Relaxed structures from a DFT study of B on Si's site at the threading edge (a-type) dislocation in SiC (P63mc)

They can include metastable forms and reference structures, such as a clean host or a free molecule. Learned potentials proposed many of the starting structures, and made any amorphous part.

The defect in the dipole's cell (BC240Si239, charge +1), relaxed in r2SCAN:
480
Lattice="13.9724 -16.1839 0.0157 16.7774 16.1839 -0.0009 0 0 10.0766" pbc="T T T"
Si 3.006 -3.27 0.005
Si 8.902 -3.329 0.009
Si 11.851 -3.201 0.008
Si 9.948 -0.523 0.007
Si 12.965 -0.45 0.008
Si 16.027 -0.396 0.014
Si 23.326 -0.288 0.015
Si 4.048 2.108 0.011
Si 7.656 2.099 0.024
Si 10.861 2.241 0.006
Si 13.949 2.306 0.006
Si 19.847 2.569 0.013
Si 9.016 4.913 0.003
Si 12.139 4.996 0.002
Si 4.803 -0.773 0.076
Si 7.11 -0.8 0.111
Si 19.187 -0.274 0.069
C 5.956 -3.473 1.849
C 14.836 -13.968 1.899
C 10.422 -11.254 1.888
C 13.492 -11.278 1.897
C 16.628 -11.314 1.908
C 9 -8.592 1.881
C 12.036 -8.608 1.892
C 15.116 -8.593 1.9
C 18.235 -8.567 1.907
C 21.335 -8.537 1.91
C 7.485 -6.007 1.875
C 10.504 -5.961 1.887
C 13.53 -5.907 1.896
C 16.616 -5.851 1.9
C 19.757 -5.727 1.911
C 22.891 -5.742 1.905
C 8.907 -3.36 1.885
C 3.018 -3.265 1.886
C 11.853 -3.224 1.897
C 14.887 -3.17 1.9
C 18.015 -3.069 1.904
C 24.599 -3.069 1.898
C 21.359 -2.919 1.896
C 7.292 -0.755 1.938
C 4.672 -0.683 1.926
C 1.828 -0.494 1.874
C 10.036 -0.542 1.887
C 12.981 -0.459 1.893
C 16.003 -0.402 1.902
C 26.499 -0.413 1.898
C 29.575 -0.445 1.896
C 23.358 -0.3 1.903
C 19.035 -0.2 1.913
C 4.107 2.096 1.896
C 7.518 2.061 1.905
C 10.796 2.215 1.897
C 28.495 2.248 1.892
C 13.915 2.292 1.891
C 25.449 2.301 1.883
C 16.929 2.371 1.882
C 22.51 2.503 1.883
C 19.858 2.559 1.891
C 5.824 4.816 1.894
C 8.986 4.889 1.903
C 12.115 4.974 1.895
C 15.177 5.025 1.888
C 24.198 5.036 1.87
C 18.168 5.102 1.873
C 21.185 5.151 1.874
C 10.472 7.678 1.894
C 13.569 7.696 1.889
C 16.616 7.714 1.883
C 19.65 7.696 1.877
C 22.726 7.654 1.876
C 21.199 10.217 1.873
C 18.174 10.331 1.882
C 12.052 10.391 1.886
C 15.136 10.377 1.884
C 16.811 13.032 1.885
C 13.755 13.064 1.884
Si 13.197 -14.861 2.525
Si 11.914 -12.164 2.524
Si 15.015 -12.186 2.523
Si 10.498 -9.493 2.523
Si 13.563 -9.498 2.526
Si 16.67 -9.497 2.526
Si 19.791 -9.51 2.526
Si 9.001 -6.857 2.522
Si 5.948 -6.814 2.52
Si 12.027 -6.84 2.524
Si 15.091 -6.792 2.526
Si 18.211 -6.718 2.527
Si 21.324 -6.677 2.529
Si 7.454 -4.292 2.515
Si 4.447 -4.248 2.514
Si 10.42 -4.211 2.522
Si 13.408 -4.123 2.525
Si 16.503 -4.046 2.526
Si 26.131 -4.001 2.528
Si 19.709 -3.855 2.534
Si 22.955 -3.909 2.528
Si 5.973 -1.774 2.51
Si 8.726 -1.615 2.522
Si 3.185 -1.504 2.532
Si 11.573 -1.439 2.522
Si 14.567 -1.381 2.517
Si 17.682 -1.28 2.507
Si 24.865 -1.292 2.526
Si 27.983 -1.345 2.528
Si 5.721 0.968 2.47
Si 9.299 1.181 2.507
Si 2.366 1.254 2.505
Si 12.461 1.318 2.516
Si 15.518 1.383 2.513
Si 26.896 1.359 2.522
Si 18.513 1.508 2.508
Si 23.859 1.465 2.53
Si 4.212 3.912 2.501
Si 7.427 3.896 2.502
Si 10.604 4.019 2.513
Si 13.697 4.086 2.518
Si 16.723 4.145 2.513
Si 25.642 4.072 2.518
Si 22.664 4.25 2.516
Si 19.693 4.29 2.518
Si 8.933 6.725 2.516
Si 12.04 6.779 2.518
Si 15.109 6.805 2.519
Si 18.134 6.841 2.518
Si 24.235 6.771 2.518
Si 21.183 6.86 2.519
Si 19.663 9.419 2.52
Si 10.478 9.502 2.515
Si 13.587 9.485 2.517
Si 16.64 9.471 2.519
Si 15.252 12.149 2.516
Si 18.264 12.081 2.52
Si 17.053 14.806 2.514
Si 21.692 -1.133 2.564
B 21.178 2.15 2.586
C 21.174 1.888 4.156
C 5.954 -1.863 4.327
C 13.253 -14.866 4.424
C 11.94 -12.171 4.419
C 15.035 -12.188 4.423
C 10.506 -9.502 4.415
C 13.572 -9.504 4.421
C 16.677 -9.497 4.429
C 19.794 -9.52 4.435
C 9.002 -6.869 4.405
C 12.026 -6.852 4.416
C 5.944 -6.827 4.4
C 15.088 -6.799 4.426
C 18.214 -6.719 4.434
C 21.324 -6.681 4.436
C 4.44 -4.278 4.386
C 7.454 -4.324 4.391
C 10.415 -4.237 4.405
C 13.387 -4.138 4.42
C 16.485 -4.055 4.431
C 26.152 -4.01 4.431
C 22.957 -3.904 4.441
C 19.717 -3.829 4.443
C 8.75 -1.693 4.402
C 3.229 -1.527 4.407
C 11.526 -1.467 4.416
C 14.497 -1.409 4.414
C 28.046 -1.359 4.421
C 17.576 -1.333 4.398
C 24.951 -1.306 4.414
C 21.897 -1.193 4.389
C 5.662 1.054 4.415
C 9.27 1.18 4.424
C 2.406 1.258 4.416
C 12.399 1.307 4.422
C 26.966 1.346 4.416
C 15.433 1.373 4.418
C 23.977 1.426 4.409
C 18.351 1.531 4.412
C 4.216 3.922 4.411
C 7.417 3.87 4.416
C 10.586 4.008 4.417
C 13.67 4.073 4.418
C 16.692 4.143 4.413
C 25.663 4.062 4.414
C 22.681 4.244 4.396
C 19.67 4.278 4.398
C 8.925 6.712 4.419
C 12.031 6.771 4.418
C 15.1 6.796 4.414
C 18.126 6.832 4.404
C 21.178 6.844 4.397
C 24.239 6.766 4.404
C 19.661 9.405 4.398
C 10.476 9.497 4.42
C 13.592 9.477 4.414
C 16.645 9.463 4.406
C 15.277 12.138 4.408
C 18.282 12.069 4.399
C 17.108 14.789 4.41
Si 14.874 -13.973 5.046
Si 10.443 -11.261 5.044
Si 13.509 -11.285 5.044
Si 16.636 -11.319 5.04
Si 9.004 -8.598 5.043
Si 12.04 -8.617 5.044
Si 15.116 -8.601 5.044
Si 18.235 -8.579 5.046
Si 21.333 -8.553 5.048
Si 7.48 -6.026 5.041
Si 10.497 -5.979 5.044
Si 13.517 -5.921 5.044
Si 16.604 -5.864 5.047
Si 19.756 -5.745 5.047
Si 5.951 -3.519 5.045
Si 8.893 -3.417 5.048
Si 3.044 -3.281 5.034
Si 11.82 -3.243 5.044
Si 14.847 -3.188 5.046
Si 4.786 -0.702 5.002
Si 26.592 -0.418 5.043
Si 23.512 -0.307 5.033
Si 7.502 2.018 5.04
Si 4.108 2.11 5.022
Si 10.757 2.21 5.041
Si 28.547 2.24 5.046
Si 13.847 2.287 5.046
Si 25.526 2.295 5.048
Si 19.739 2.548 5.032
Si 22.639 2.499 5.02
Si 5.821 4.803 5.031
Si 8.972 4.865 5.029
Si 12.095 4.965 5.037
Si 15.151 5.025 5.042
Si 24.215 5.037 5.046
Si 18.152 5.103 5.048
Si 21.184 5.128 5.034
Si 22.721 7.643 5.039
Si 10.468 7.665 5.035
Si 13.566 7.691 5.038
Si 16.614 7.711 5.039
Si 19.651 7.687 5.038
Si 21.196 10.203 5.039
Si 18.185 10.324 5.035
Si 12.066 10.383 5.036
Si 15.15 10.37 5.036
Si 16.847 13.023 5.035
Si 13.795 13.057 5.033
Si 22.896 -5.757 5.052
Si 17.984 -3.091 5.056
Si 24.642 -3.073 5.05
Si 21.38 -2.929 5.075
Si 7.262 -1.015 5.097
Si 9.958 -0.56 5.065
Si 1.909 -0.503 5.056
Si 12.891 -0.47 5.051
Si 29.649 -0.453 5.052
Si 15.848 -0.385 5.057
Si 16.816 2.398 5.061
Si 18.594 -0.097 5.15
C 14.861 -13.968 6.941
C 13.501 -11.273 6.934
C 16.627 -11.31 6.936
C 10.437 -11.248 6.93
C 9.006 -8.577 6.922
C 12.039 -8.598 6.93
C 15.115 -8.591 6.937
C 18.235 -8.579 6.945
C 21.335 -8.548 6.947
C 7.485 -5.996 6.915
C 10.495 -5.945 6.925
C 13.521 -5.901 6.934
C 16.612 -5.854 6.944
C 19.75 -5.744 6.946
C 22.878 -5.731 6.95
C 5.952 -3.497 6.906
C 3.038 -3.278 6.903
C 8.87 -3.347 6.914
C 11.815 -3.219 6.927
C 14.861 -3.169 6.935
C 18 -3.079 6.947
C 24.594 -3.063 6.945
C 5.129 -0.783 6.875
C 6.769 -0.806 6.89
C 2.031 -0.509 6.938
C 9.807 -0.547 6.942
C 12.872 -0.467 6.936
C 29.672 -0.452 6.939
C 15.91 -0.413 6.936
C 26.592 -0.421 6.932
C 18.944 -0.322 6.908
C 23.545 -0.336 6.907
C 4.107 2.114 6.926
C 7.59 2.091 6.937
C 10.804 2.229 6.937
C 28.535 2.246 6.935
C 13.887 2.293 6.937
C 25.513 2.301 6.932
C 16.879 2.362 6.941
C 22.626 2.547 6.877
C 19.759 2.568 6.886
C 5.832 4.796 6.933
C 8.999 4.901 6.925
C 12.116 4.985 6.93
C 15.173 5.03 6.929
C 18.166 5.112 6.923
C 24.208 5.057 6.922
C 21.185 5.178 6.898
C 10.472 7.684 6.93
C 13.57 7.704 6.928
C 16.617 7.724 6.921
C 19.648 7.712 6.912
C 22.725 7.674 6.913
C 21.196 10.226 6.911
C 18.181 10.339 6.915
C 12.053 10.398 6.929
C 15.145 10.384 6.923
C 16.844 13.033 6.918
C 13.775 13.065 6.922
C 21.302 -2.87 6.964
Si 4.577 -2.491 7.545
Si 22.336 0.854 7.54
Si 21.202 3.486 7.545
Si 13.352 -13.051 7.567
Si 16.519 -13.113 7.569
Si 11.989 -10.37 7.565
Si 15.081 -10.394 7.565
Si 18.228 -10.436 7.567
Si 8.967 -10.31 7.565
Si 7.491 -7.708 7.562
Si 10.522 -7.701 7.564
Si 13.566 -7.693 7.565
Si 16.66 -7.678 7.566
Si 19.776 -7.618 7.568
Si 22.877 -7.59 7.571
Si 5.957 -5.179 7.563
Si 8.963 -5.093 7.567
Si 11.967 -5.005 7.563
Si 15.021 -4.971 7.565
Si 18.13 -4.898 7.567
Si 24.488 -4.865 7.566
Si 21.308 -4.782 7.571
Si 7.34 -2.543 7.569
Si 10.245 -2.329 7.565
Si 13.254 -2.259 7.564
Si 16.327 -2.209 7.568
Si 26.254 -2.192 7.565
Si 19.51 -2.09 7.565
Si 23.073 -2.08 7.568
Si 3.753 0.341 7.566
Si 8.088 0.338 7.587
Si 0.556 0.445 7.559
Si 11.232 0.453 7.572
Si 14.287 0.515 7.576
Si 25.156 0.537 7.567
Si 28.204 0.479 7.568
Si 17.276 0.608 7.6
Si 20.117 0.895 7.557
Si 5.84 2.925 7.57
Si 9.13 3.092 7.56
Si 12.285 3.194 7.564
Si 27.07 3.173 7.568
Si 15.328 3.259 7.575
Si 24.126 3.326 7.56
Si 18.271 3.384 7.568
Si 7.391 5.771 7.555
Si 10.525 5.862 7.556
Si 13.62 5.918 7.56
Si 16.648 5.975 7.563
Si 19.664 6 7.56
Si 22.719 5.964 7.56
Si 21.19 8.516 7.558
Si 12.023 8.598 7.556
Si 15.101 8.614 7.557
Si 18.144 8.597 7.557
Si 19.727 11.162 7.556
Si 13.634 11.286 7.553
Si 16.703 11.265 7.554
Si 18.421 13.903 7.554
Si 15.378 13.96 7.552
C 8.954 -10.306 9.444
C 7.494 -7.693 9.441
C 5.961 -5.149 9.434
C 8.981 -5.074 9.449
C 4.52 -2.477 9.428
C 7.399 -2.501 9.435
C 3.562 0.368 9.434
C 8.289 0.377 9.443
C 20.412 0.89 9.433
C 22.041 0.868 9.424
C 24.086 3.326 9.434
C 18.32 3.381 9.437
C 21.203 3.537 9.403
C 16.664 5.977 9.446
C 19.666 6.017 9.436
C 22.722 5.981 9.435
C 21.195 8.527 9.439
C 15.099 8.62 9.449
C 18.14 8.604 9.443
C 19.713 11.168 9.444
C 13.615 11.294 9.449
C 16.685 11.275 9.448
C 18.369 13.914 9.445
C 15.327 13.968 9.447
C 14.427 -15.727 9.459
C 16.488 -13.103 9.472
C 13.311 -13.041 9.462
C 11.974 -10.362 9.457
C 15.069 -10.385 9.466
C 18.229 -10.434 9.474
C 10.524 -7.693 9.451
C 13.568 -7.681 9.461
C 16.665 -7.668 9.468
C 19.776 -7.603 9.474
C 22.879 -7.581 9.474
C 11.985 -4.987 9.458
C 15.041 -4.954 9.463
C 18.146 -4.88 9.469
C 24.473 -4.857 9.467
C 21.31 -4.776 9.475
C 10.299 -2.304 9.454
C 13.311 -2.24 9.46
C 16.385 -2.189 9.466
C 26.201 -2.187 9.464
C 19.574 -2.069 9.48
C 23.014 -2.083 9.469
C 11.35 0.474 9.453
C 14.399 0.526 9.461
C 25.017 0.546 9.461
C 28.114 0.486 9.46
C 17.46 0.596 9.466
C 5.846 2.886 9.468
C 9.168 3.109 9.467
C 12.334 3.207 9.461
C 27.025 3.183 9.454
C 15.384 3.267 9.457
C 7.394 5.776 9.462
C 10.539 5.873 9.461
C 13.639 5.926 9.455
C 12.023 8.605 9.454
Si 14.809 -13.964 10.086
Si 13.48 -11.267 10.084
Si 16.61 -11.306 10.087
Si 10.416 -11.239 10.082
Si 8.998 -8.569 10.08
Si 12.033 -8.591 10.082
Si 15.11 -8.584 10.083
Si 18.233 -8.577 10.085
Si 21.335 -8.543 10.088
Si 7.485 -5.972 10.08
Si 10.503 -5.937 10.082
Si 13.53 -5.889 10.082
Si 16.62 -5.845 10.082
Si 19.75 -5.747 10.086
Si 22.883 -5.737 10.081
Si 5.953 -3.433 10.064
Si 14.895 -3.153 10.083
Si 18.034 -3.06 10.081
Si 24.57 -3.051 10.078
Si 21.313 -2.914 10.067
Si 1.899 -0.497 10.068
Si 26.49 -0.407 10.085
Si 29.587 -0.442 10.086
Si 25.45 2.314 10.08
Si 28.481 2.253 10.083
Si 16.957 2.373 10.082
Si 22.554 2.546 10.082
Si 5.832 4.793 10.071
Si 15.197 5.042 10.079
Si 18.194 5.118 10.074
Si 24.189 5.058 10.072
Si 21.19 5.2 10.079
Si 10.481 7.69 10.074
Si 13.577 7.713 10.075
Si 16.623 7.73 10.076
Si 19.653 7.729 10.078
Si 22.73 7.688 10.077
Si 21.201 10.248 10.077
Si 18.171 10.345 10.077
Si 12.047 10.406 10.07
Si 15.136 10.393 10.074
Si 16.808 13.045 10.075
Si 13.743 13.077 10.07

The defect in the dipole's cell (BC240Si239, charge +1), relaxed in r2SCAN:
480
Lattice="13.9724 -16.1839 0.0157 16.7774 16.1839 -0.0009 0 0 10.0766" pbc="T T T"
Si 3.009 -3.268 0.008
Si 8.908 -3.334 0.008
Si 24.569 -3.053 0.016
Si 9.955 -0.528 0.006
Si 26.492 -0.408 0.02
Si 29.587 -0.442 0.015
Si 4.043 2.109 0.011
Si 7.648 2.095 0.023
Si 25.458 2.314 0.01
Si 9.008 4.91 0.001
Si 21.186 5.204 0.014
Si 18.171 10.349 0.002
Si 16.808 13.047 0.003
Si 13.74 13.08 0.001
Si 4.81 -0.771 0.076
Si 7.119 -0.805 0.112
Si 19.205 -0.272 0.053
C 22.577 2.463 1.828
C 19.709 2.602 1.834
C 14.834 -13.966 1.902
C 10.42 -11.255 1.891
C 13.49 -11.276 1.899
C 16.623 -11.312 1.909
C 8.994 -8.6 1.884
C 12.036 -8.608 1.893
C 15.117 -8.588 1.901
C 18.234 -8.567 1.907
C 21.332 -8.545 1.91
C 7.484 -6.012 1.877
C 10.506 -5.968 1.887
C 13.535 -5.905 1.894
C 16.625 -5.842 1.898
C 22.899 -5.764 1.908
C 19.764 -5.732 1.912
C 5.961 -3.472 1.851
C 8.915 -3.372 1.884
C 3.023 -3.262 1.889
C 11.861 -3.228 1.894
C 14.898 -3.165 1.894
C 18.037 -3.053 1.897
C 24.604 -3.076 1.914
C 21.383 -2.954 1.898
C 7.311 -0.767 1.934
C 4.682 -0.678 1.928
C 10.044 -0.55 1.885
C 1.832 -0.493 1.878
C 12.984 -0.459 1.887
C 16.001 -0.39 1.888
C 26.508 -0.415 1.91
C 29.578 -0.445 1.902
C 23.386 -0.308 1.882
C 18.988 -0.117 1.868
C 4.097 2.1 1.898
C 7.501 2.055 1.904
C 10.777 2.209 1.892
C 28.501 2.249 1.895
C 13.882 2.298 1.879
C 25.474 2.301 1.886
C 16.849 2.407 1.859
C 5.816 4.814 1.894
C 8.976 4.882 1.901
C 12.102 4.973 1.89
C 15.153 5.044 1.88
C 24.185 5.02 1.881
C 18.145 5.124 1.87
C 21.179 5.133 1.884
C 22.722 7.646 1.88
C 10.469 7.669 1.893
C 13.559 7.703 1.888
C 16.606 7.727 1.881
C 19.65 7.694 1.88
C 21.201 10.217 1.876
C 18.176 10.334 1.884
C 12.051 10.391 1.891
C 15.133 10.383 1.887
C 16.814 13.033 1.889
C 13.756 13.065 1.892
Si 13.2 -14.86 2.531
Si 11.914 -12.163 2.527
Si 15.012 -12.184 2.526
Si 10.497 -9.494 2.526
Si 13.564 -9.495 2.527
Si 16.669 -9.494 2.527
Si 19.788 -9.513 2.527
Si 9.001 -6.863 2.524
Si 5.947 -6.819 2.523
Si 12.033 -6.84 2.524
Si 15.098 -6.785 2.525
Si 18.217 -6.716 2.527
Si 21.328 -6.687 2.533
Si 7.457 -4.296 2.516
Si 4.451 -4.247 2.516
Si 10.428 -4.217 2.521
Si 13.42 -4.12 2.522
Si 16.521 -4.033 2.522
Si 26.133 -4.003 2.54
Si 19.729 -3.859 2.54
Si 5.985 -1.769 2.511
Si 8.738 -1.629 2.52
Si 3.192 -1.5 2.535
Si 11.581 -1.443 2.517
Si 14.575 -1.378 2.507
Si 17.702 -1.254 2.488
Si 27.988 -1.346 2.539
Si 5.695 0.986 2.474
Si 9.281 1.168 2.504
Si 2.361 1.257 2.508
Si 12.44 1.316 2.509
Si 15.473 1.391 2.5
Si 23.914 1.439 2.528
Si 26.912 1.355 2.532
Si 18.39 1.536 2.467
Si 4.204 3.915 2.503
Si 7.417 3.892 2.501
Si 10.591 4.015 2.509
Si 13.679 4.091 2.51
Si 25.643 4.069 2.525
Si 16.691 4.172 2.505
Si 22.652 4.212 2.529
Si 19.663 4.311 2.519
Si 8.928 6.719 2.517
Si 12.034 6.777 2.517
Si 15.096 6.819 2.516
Si 24.229 6.76 2.525
Si 18.122 6.858 2.518
Si 21.181 6.851 2.526
Si 19.665 9.42 2.522
Si 10.481 9.488 2.521
Si 13.583 9.49 2.519
Si 16.636 9.482 2.52
Si 18.267 12.084 2.523
Si 15.253 12.154 2.522
Si 17.056 14.807 2.519
Si 22.97 -3.947 2.552
Si 24.877 -1.299 2.551
Si 21.097 1.814 2.636
Si 21.87 -1.268 2.658
C 5.961 -1.86 4.328
C 13.247 -14.865 4.429
C 11.935 -12.171 4.423
C 15.03 -12.188 4.426
C 10.504 -9.504 4.417
C 13.572 -9.501 4.422
C 16.675 -9.496 4.429
C 19.791 -9.526 4.436
C 9.003 -6.877 4.408
C 12.032 -6.851 4.416
C 5.943 -6.833 4.404
C 15.096 -6.791 4.425
C 18.219 -6.72 4.434
C 21.329 -6.698 4.439
C 4.444 -4.277 4.389
C 7.458 -4.328 4.392
C 10.425 -4.243 4.405
C 13.403 -4.133 4.418
C 16.508 -4.037 4.427
C 26.15 -4.006 4.441
C 19.739 -3.844 4.443
C 8.763 -1.704 4.401
C 3.234 -1.522 4.41
C 11.542 -1.47 4.412
C 14.53 -1.4 4.406
C 28.039 -1.354 4.432
C 17.644 -1.296 4.389
C 21.927 -1.279 4.412
C 24.931 -1.29 4.448
C 5.648 1.06 4.418
C 9.262 1.17 4.421
C 2.4 1.26 4.419
C 12.391 1.305 4.414
C 26.96 1.346 4.424
C 15.418 1.378 4.405
C 23.963 1.42 4.405
C 18.318 1.565 4.387
C 21.115 1.668 4.375
C 4.208 3.923 4.413
C 7.409 3.864 4.415
C 10.579 4.003 4.414
C 13.662 4.075 4.411
C 25.657 4.057 4.418
C 16.675 4.162 4.403
C 22.664 4.186 4.418
C 19.648 4.287 4.396
C 8.923 6.704 4.42
C 12.032 6.763 4.416
C 15.093 6.808 4.41
C 18.116 6.848 4.401
C 21.176 6.832 4.403
C 24.231 6.751 4.41
C 19.662 9.406 4.4
C 10.488 9.471 4.424
C 13.59 9.483 4.417
C 16.642 9.474 4.408
C 15.275 12.145 4.414
C 18.284 12.073 4.403
C 17.107 14.793 4.415
C 22.979 -3.978 4.458
Si 14.867 -13.972 5.05
Si 10.436 -11.263 5.046
Si 13.506 -11.284 5.046
Si 16.63 -11.317 5.042
Si 8.997 -8.608 5.044
Si 12.04 -8.617 5.044
Si 15.118 -8.596 5.044
Si 18.235 -8.579 5.046
Si 21.331 -8.559 5.049
Si 7.48 -6.032 5.043
Si 10.5 -5.984 5.044
Si 13.525 -5.917 5.043
Si 16.617 -5.853 5.044
Si 19.767 -5.748 5.046
Si 5.956 -3.519 5.046
Si 8.902 -3.426 5.049
Si 3.047 -3.277 5.036
Si 11.831 -3.246 5.041
Si 14.868 -3.179 5.039
Si 18.024 -3.073 5.042
Si 4.794 -0.697 5.003
Si 12.913 -0.471 5.039
Si 15.908 -0.38 5.021
Si 26.57 -0.422 5.047
Si 18.788 -0.074 5.043
Si 7.49 2.012 5.039
Si 4.099 2.113 5.025
Si 10.748 2.205 5.036
Si 28.539 2.239 5.05
Si 13.837 2.288 5.035
Si 25.507 2.287 5.044
Si 16.796 2.412 5.033
Si 19.725 2.556 5.007
Si 5.815 4.801 5.032
Si 8.966 4.86 5.028
Si 12.088 4.962 5.033
Si 15.137 5.038 5.033
Si 24.192 5.012 5.041
Si 18.139 5.119 5.034
Si 21.177 5.108 5.03
Si 22.718 7.635 5.042
Si 10.47 7.653 5.035
Si 13.558 7.697 5.036
Si 16.606 7.724 5.037
Si 19.649 7.686 5.038
Si 21.198 10.204 5.041
Si 18.186 10.328 5.037
Si 12.062 10.385 5.039
Si 15.146 10.379 5.039
Si 16.846 13.026 5.039
Si 13.789 13.061 5.04
Si 22.913 -5.787 5.056
Si 24.627 -3.073 5.057
Si 21.437 -2.953 5.062
Si 7.277 -1.028 5.098
Si 9.97 -0.566 5.061
Si 1.909 -0.501 5.059
Si 29.642 -0.452 5.056
Si 23.438 -0.312 5.061
Si 22.586 2.421 5.055
C 19.205 -0.362 6.802
C 14.853 -13.968 6.944
C 13.495 -11.272 6.936
C 16.622 -11.309 6.938
C 10.428 -11.249 6.932
C 8.995 -8.591 6.925
C 12.037 -8.598 6.931
C 15.115 -8.586 6.937
C 18.234 -8.58 6.945
C 21.334 -8.555 6.948
C 7.484 -6.002 6.917
C 10.496 -5.952 6.925
C 13.527 -5.896 6.933
C 16.622 -5.845 6.941
C 19.758 -5.75 6.947
C 5.955 -3.498 6.907
C 8.876 -3.353 6.914
C 3.04 -3.276 6.906
C 11.826 -3.221 6.925
C 14.883 -3.158 6.931
C 18.034 -3.061 6.94
C 5.134 -0.783 6.876
C 6.776 -0.809 6.889
C 9.818 -0.553 6.939
C 2.026 -0.507 6.941
C 12.893 -0.469 6.925
C 15.963 -0.412 6.904
C 26.55 -0.417 6.939
C 29.656 -0.45 6.944
C 4.1 2.114 6.928
C 7.584 2.087 6.937
C 10.797 2.226 6.932
C 28.523 2.246 6.939
C 13.878 2.299 6.927
C 25.495 2.306 6.931
C 16.853 2.404 6.919
C 19.732 2.598 6.884
C 5.827 4.793 6.933
C 8.993 4.897 6.924
C 12.108 4.986 6.925
C 15.158 5.05 6.921
C 24.179 5.028 6.921
C 18.155 5.136 6.912
C 21.183 5.147 6.901
C 10.47 7.679 6.931
C 13.561 7.715 6.927
C 16.61 7.737 6.919
C 19.65 7.709 6.913
C 22.719 7.665 6.917
C 21.196 10.225 6.914
C 18.181 10.341 6.917
C 12.044 10.411 6.933
C 15.14 10.394 6.926
C 16.841 13.037 6.922
C 13.765 13.075 6.93
C 22.885 -5.75 6.957
C 24.57 -3.029 6.955
C 21.327 -2.911 6.967
C 23.365 -0.221 6.97
C 22.577 2.39 6.953
Si 4.581 -2.49 7.547
Si 19.59 -2.118 7.542
Si 16.513 -13.112 7.572
Si 13.345 -13.05 7.57
Si 11.983 -10.369 7.566
Si 15.077 -10.391 7.566
Si 18.224 -10.435 7.568
Si 8.95 -10.327 7.567
Si 7.486 -7.715 7.565
Si 10.517 -7.709 7.565
Si 13.567 -7.69 7.564
Si 16.663 -7.672 7.565
Si 19.777 -7.619 7.568
Si 5.958 -5.181 7.565
Si 8.964 -5.099 7.568
Si 11.971 -5.008 7.562
Si 15.032 -4.964 7.561
Si 18.146 -4.891 7.563
Si 21.323 -4.797 7.573
Si 24.476 -4.849 7.572
Si 7.346 -2.548 7.57
Si 10.253 -2.334 7.563
Si 13.27 -2.26 7.559
Si 16.363 -2.205 7.558
Si 26.234 -2.187 7.573
Si 23.036 -2.043 7.585
Si 3.753 0.341 7.568
Si 8.093 0.336 7.586
Si 0.548 0.446 7.563
Si 11.24 0.452 7.567
Si 14.295 0.526 7.563
Si 28.185 0.481 7.575
Si 25.122 0.562 7.58
Si 17.226 0.688 7.591
Si 19.958 0.996 7.625
Si 5.834 2.924 7.57
Si 9.122 3.09 7.558
Si 12.272 3.197 7.558
Si 27.059 3.176 7.569
Si 15.298 3.287 7.563
Si 24.102 3.3 7.57
Si 18.235 3.427 7.56
Si 21.209 3.46 7.569
Si 7.386 5.769 7.554
Si 10.517 5.86 7.555
Si 13.604 5.931 7.556
Si 16.633 5.993 7.558
Si 19.664 5.996 7.559
Si 22.707 5.955 7.563
Si 21.189 8.516 7.561
Si 8.905 8.588 7.558
Si 12.013 8.607 7.557
Si 15.092 8.625 7.557
Si 18.142 8.6 7.557
Si 19.728 11.165 7.558
Si 13.626 11.295 7.558
Si 16.701 11.269 7.557
Si 18.42 13.904 7.557
Si 15.371 13.962 7.558
B 22.614 0.971 7.66
C 22.101 0.873 9.244
C 8.946 -10.31 9.448
C 7.49 -7.697 9.444
C 5.962 -5.15 9.436
C 8.982 -5.08 9.449
C 4.524 -2.476 9.43
C 7.404 -2.505 9.434
C 3.564 0.368 9.437
C 8.295 0.374 9.442
C 11.356 0.472 9.448
C 14.407 0.533 9.449
C 17.466 0.627 9.433
C 20.452 0.898 9.369
C 15.361 3.285 9.441
C 24.095 3.331 9.434
C 18.295 3.403 9.419
C 21.199 3.537 9.422
C 13.623 5.936 9.45
C 16.651 5.989 9.441
C 19.664 6.017 9.438
C 22.716 5.977 9.44
C 21.194 8.527 9.442
C 15.091 8.627 9.449
C 18.138 8.606 9.445
C 19.714 11.17 9.447
C 18.371 13.915 9.448
C 14.426 -15.727 9.463
C 16.484 -13.102 9.474
C 13.309 -13.04 9.465
C 11.97 -10.362 9.458
C 15.066 -10.382 9.467
C 18.225 -10.434 9.474
C 10.521 -7.697 9.452
C 13.568 -7.679 9.461
C 16.666 -7.663 9.467
C 19.776 -7.605 9.475
C 22.877 -7.588 9.477
C 11.987 -4.989 9.457
C 15.048 -4.949 9.46
C 18.156 -4.873 9.466
C 24.471 -4.855 9.474
C 21.316 -4.785 9.478
C 10.305 -2.308 9.452
C 13.319 -2.239 9.456
C 16.401 -2.178 9.459
C 26.198 -2.185 9.474
C 19.596 -2.06 9.471
C 23.015 -2.091 9.483
C 25.025 0.549 9.471
C 28.113 0.486 9.468
C 5.84 2.883 9.468
C 9.159 3.106 9.465
C 12.321 3.21 9.454
C 27.024 3.182 9.455
C 7.388 5.772 9.461
C 10.53 5.871 9.458
C 12.014 8.61 9.455
C 13.611 11.299 9.454
C 16.684 11.277 9.451
C 15.326 13.969 9.453
Si 22.57 2.532 10.034
Si 14.806 -13.963 10.089
Si 13.477 -11.266 10.086
Si 16.606 -11.304 10.088
Si 10.413 -11.239 10.084
Si 8.995 -8.572 10.082
Si 12.033 -8.591 10.083
Si 15.111 -8.58 10.084
Si 18.232 -8.575 10.085
Si 21.333 -8.547 10.089
Si 7.485 -5.975 10.082
Si 10.505 -5.941 10.082
Si 13.535 -5.886 10.081
Si 16.628 -5.838 10.08
Si 19.757 -5.749 10.088
Si 22.885 -5.745 10.087
Si 5.956 -3.433 10.066
Si 11.859 -3.202 10.083
Si 14.908 -3.147 10.078
Si 18.053 -3.053 10.076
Si 21.33 -2.926 10.079
Si 1.901 -0.496 10.071
Si 12.972 -0.449 10.078
Si 16.036 -0.389 10.079
Si 23.332 -0.3 10.062
Si 10.85 2.24 10.078
Si 13.932 2.313 10.072
Si 28.481 2.254 10.087
Si 16.925 2.401 10.067
Si 19.819 2.591 10.062
Si 5.827 4.792 10.072
Si 12.127 4.998 10.075
Si 15.179 5.058 10.073
Si 18.179 5.138 10.073
Si 24.184 5.056 10.081
Si 10.475 7.687 10.075
Si 13.566 7.721 10.074
Si 16.614 7.741 10.076
Si 19.651 7.732 10.08
Si 22.727 7.686 10.081
Si 21.202 10.249 10.08
Si 12.042 10.41 10.075
Si 15.131 10.399 10.077
